PBEsol predicts that CdHgS2(11-20) [P3m1, trigonal] (t_film = 6.2 Å) has an electron affinity of 4.3 eV.